DFT results

crystal & symmetry & case & method & E_vac − E_VBM [eV] \\
\hline
HfS2 & P63/mmc & sheet, 4 layers & DFT-LDA & 6.33 \\